Computed values

formula; space group; method; remark; E_f [eV per atom]
MoNiGa; Imma; HSE06; doubtful: it includes the strain energy of another functional's geometry; -0.2
PbBeZn2S4; P3m1; LDA; -; -0.7
In4Al3P6Sb; Cm; PBEsol+D3(BJ); doubtful: it includes the strain energy of another functional's geometry; -0.2
Pt10SiGe; P-1; PET-OMAD-S (machine-learned potential); doubtful: it relaxed to a cell whose proportions differ from the given one's by over 8%; -0.2
NbRe3; P42/mmc, no. 131; PBEsol; -; 0.0
Na3Au3H4F2; Cm, no. 8; r²SCAN; -; -0.9
Au2HgGeTe4; I-42m; vdW-DF; -; 0.0
Li2CdThTe4; P2/m; r²SCAN; -; -1.1
Cr4NiGaS8; F-43m, no. 216; r²SCAN; -; -1.0
Cd3HgS4; P-43m; PBEsol; -; -0.5
CuAlSeTe; I212121, no. 24; r²SCAN; -; -0.6
MgScIrNi; F-43m; SOGGA; -; -0.5
MgZnGeO4; Imma, no. 74; r2SCAN+D3(BJ); doubtful: it includes the strain energy of another functional's geometry; -2.2
Ru2Pt; P-6m2; vdW-DF3-opt1; -; 0.0
Rb2AgNbO4; I-4; SCAN+rVV10; -; -2.1
KRbMg2Bi2; P4mm, no. 99; PBEsol; -; -0.5
Zn4SSe2Te; R3m, no. 160; LAK; doubtful: it includes the strain energy of another functional's geometry; -0.8
TiNiCu2; P4/nmm, no. 129; optPBE-vdW; -; -0.2
Mg2CdSe3; Cc, no. 9; TM; -; -1.0
BeHg4S3Te2; R3m, no. 160; r2SCAN+D3(BJ); -; -0.2
NaLiHg2I6; Cm, no. 8; r2SCAN+D3(BJ); -; -1.0
Mg3ZnSi2O8; Cm, no. 8; SevenNet-0+D3(BJ) (machine-learned potential); -; -2.6
Na2TlInI4; P2/m, no. 10; PBEsol; -; -1.0
MgTi2W; P4/mmm, no. 123; HSE06; -; 0.1